Computed values

Al5 Nb1 Zr6 [P2/m, no. 10]
functional: r²SCAN
mean Bader charge on zirconium atoms: 0.81 e
mean Bader charge on niobium atoms: -0.60 e
mean Bader charge on aluminum atoms: -0.85 e